H-capped 4H-SiC(0001) with 9.2 H per nm² swapped for I (one H on every top Si before exchange), reaction H(surface) + HI(g) → I(surface) + H2(g), 0.98 nm² cell
functional: RPBE//r2SCAN+rVV10
remark: r2SCAN+rVV10 missed its lab check on metals; a rebuilt layer, which a real surface needn't reach; on the hexagonally stacked one of this polytype's two terraces
ΔEr averaged over coverage from 0 to this value: 0.52 eV
average reaction energy from 6.1 per nm² to this coverage: 1.39 eV

reaction Ir(C2H4)2(acac)* → Ir(C2H4)(acac)* + C2H4* on Ir(111) precovered with 23.0 B per nm², 1.61 nm² cell, acac: acetylacetonate
functional: RPBE//rev-vdW-DF2
remark: the layer has a lower arrangement that the search missed; the search may have missed a lower arrangement of the layer; DFT didn't follow the whole path; the clean surface's value is doubtful; it binds differently on the clean surface
ΔΔE_TS (covered − clean, each vs. gas phase): -0.10 eV

a-InGaZnO (In:Ga:Zn = 1:3:6), Zn atom (bonded to 4 O; 2.37 Å from the defect) at interstitial H (charge +1; as a hydroxyl; nearest metals Zn at 2.3 Å, Zn at 2.4 Å, Ga at 2.5 Å, Zn at 2.6 Å and Ga at 2.7 Å)
functional: HSE06 on r2SCAN geometries
remark: such values missed their lab check; a learned potential made the glass
⁶⁷Zn quadrupole coupling constant (C_Q): -18.0 MHz

aqueous conversion of [Zr(C6H5O7)(OH)2(H2O)2]⁻ (capped trigonal prismatic, singlet, ligand bound by 1 alcohol O and 2 carboxyl O, protonated at carboxyl O) to [Zr(C6H5O7)(OH)2(H2O)]⁻ (octahedral, singlet, ligand bound by 1 alcohol O and 2 carboxyl O, protonated at carboxyl O), balanced by liquid water; ligand, in any protonation state: citrate
functional: ωB97M-V/SMD//B3LYP-D4 with 12 explicit outer waters and a learned potential's vibrations
remark: not checked against measurements; unsure by about 10 kJ/mol
standard ΔG at 25 °C: 19.0 kJ/mol

clean a-HfO2 slab, reacted H2O (split into OH (on Hf) and H (on O)), coverage 0.84 per nm²
functional: r2SCAN on r2SCAN+rVV10 geometries
remark: one small patch, and a learned potential made the glass; other products may be lower
ΔE_vac relative to the adsorbate-free surface: -0.25 eV

SiH4* → SiH3* + H* on Mo(321) already carrying 10.8 × 10¹⁴ F adatoms/cm², 1.11 nm² cell
functional: harmonic transition-state theory on optB88-vdW//rev-vdW-DF2
remark: the same calculation in rev-vdW-DF2 missed its lab check on clean surfaces' barriers; the layer rearranges into a higher form than its reference, and a lower one may exist; an adsorbed state may be short-lived; it may split as it lands; the saddle has no imaginary mode on a rigid slab
log10 k_fwd (s⁻¹) at 200 °C: 11.3
log10 k_fwd (s⁻¹) at 300 °C: 11.6
log10 k_fwd (s⁻¹) at 400 °C: 11.8

H interstitial in amorphous In-Sn-O (In:Sn = 5:1), mean over 10 sites with 2 In around the site
functional: DFT-HSE06
remark: a learned potential made the glass; probably too shallow; leaves out levels buried in the valence band
filled Kohn-Sham level of H relative to the conduction band minimum, charge -1: -1.46 eV

amorphous indium zinc oxide with an atomic In:Zn ratio of 5:1, O atom (bonded to 4 In; 2.70 Å from the defect) at an O vacancy (charge 0; the missing O was bonded to 2 In and 2 Zn; nearest metals In at 1.6 Å, Zn at 1.9 Å, In at 2.2 Å, Zn at 2.7 Å and In at 3.8 Å)
functional: DFT-r2SCAN
remark: not checked against measurements; a learned potential made the glass; it may ionize in a larger cell; with the core hole its sign may differ
initial-state O 1s core-level binding energy shift relative to the O average in the defect-free film: 0.13 eV
initial-state ΔBE(O 1s) vs. the same atom without the defect: 0.24 eV

atomic Rh adsorbed on Al/Rh-terminated RhAl(110) precovered with 3.0 I per nm², 1.01 nm² cell
functional: rev-vdW-DF2
adsorbate net charge from Bader charge analysis: -0.90 e
work-function difference between the surface with and without the adsorbate: 0.01 eV
highest harmonic vibrational frequency of the adsorbate: 167 cm-1

Si3H8* → SiH3SiH2SiH2* + H* on CoSi(100) (Co/Si-terminated) with 3.2 nm⁻² of preadsorbed N,N'-dimethylacetamidinate, 1.56 nm² cell, Me-amd: N,N'-dimethylacetamidinate
functional: optB88-vdW//rev-vdW-DF2
remark: not checked against measurements; it may split as it lands; the layer rearranges into a lower form than its reference; the layer has a lower arrangement that the search missed
ΔE_rxn (species adsorbed separately): -0.35 eV

otherwise clean (110)-oriented GaSb surface, reaction Al(CH3)2* → AlCH3* + CH3* (decomposition of an adsorbed fragment; the group's CH3 moves to a surface Ga atom that is bonded to its site, and its Al atom bonds to a surface Ga atom that is bonded to its site) at two bonded surface atoms (Ga-CH3 and Sb-Al(CH3)2), 1.58 nm² cell
functional: ωB97M-V//r2SCAN+rVV10
remark: r2SCAN+rVV10 missed its lab check on barriers; the surface rearranged as it relaxed
E_act, greatest rise from an energy minimum to a first-order saddle point: 0.63 eV
reverse reaction barrier: 0.03 eV

θ-Al2O3 in C2/m, Hf on Al's site next to a vacancy of O, charge 0, spin 1/2, on the Al site with 6 O at a mean 1.93 Å and the O site with 3 Al at a mean 1.79 Å, about Cs symmetry, nucleus: Al with 6 O at 1.86 to 2.02 Å, 3.21 Å from the atom with the most spin, mean of 2 alike
functional: r2SCAN on HSE06 geometries
e²qQ/h of ²⁷Al: 3.17 MHz
∫(ρ↑ − ρ↓) dV over the atom's Voronoi cell: 0.002 electrons